We ran PBEsol on Y₄AsN₂Se (#10) and found that its formation energy is -1.69 eV per atom.
When CaNa₂SiSe₄ (#121) is calculated with WC, the formation energy is -1.16 eV per atom.
When SnCoCl₆ (#148) is calculated with N12, the formation energy is -0.66 eV per atom.
We ran MACE-MPA-0 (machine-learned potential) on AlTa₅ (#65) and found that its formation energy is -0.07 eV per atom.
When Zr₈C₄O (#115) is calculated with LDA (remark: doubtful: it includes the strain energy of another functional's geometry), the formation energy is -1.05 eV per atom.
When GeTe₂ (#92) is calculated with r2SCAN, the formation energy is 0.02 eV per atom.
When Ti₂Nb₃Se₇Te₃ (#156) is calculated with r2SCAN+rVV10, the formation energy is -0.96 eV per atom.
We ran PBEsol on GaAl₂Zn₃Co₆ (#65) and found that its formation energy is -0.28 eV per atom.
We ran r2SCAN+D3(BJ) on GeH₃F (#14) and found that its formation energy is -0.59 eV per atom.
We ran HSE06 on CuIrO₄ (#65) and found that its formation energy is -0.45 eV per atom.
We ran PBEsol on Rb2KCu3P2 (R-3m) and found that its formation energy is -0.27 eV per atom.
We ran rev-vdW-DF2 on AlGa₄BAs₆ (#156) (remark: doubtful: it includes the strain energy of another functional's geometry) and found that its formation energy is -0.19 eV per atom.
We ran LDA on In₃CuSr (#107) (remark: doubtful: it includes the strain energy of another functional's geometry) and found that its formation energy is -0.34 eV per atom.
When V₂CS (#194) is calculated with PBEsol, the formation energy is -0.86 eV per atom.
When Ni₃Cu₃Fe (#107) is calculated with PBEsol, the formation energy is 0.04 eV per atom.
When FeZnLiO₃ (#5) is calculated with HSE06 (remark: doubtful: it includes the strain energy of another functional's geometry), the formation energy is -1.75 eV per atom.